DFT results

Crystal & Space group & System & Theory & Result \\
\hline
Mo4Al3 & P6/mmm & - & r2SCAN+SOC & atomic volume 14.9 Å³/atom \\
HP1-SiS2 & P21/c & +2.4% uniaxial strain along [010], other dimensions held & HSE06+D3 & computed E$_g$ 4.40 eV \\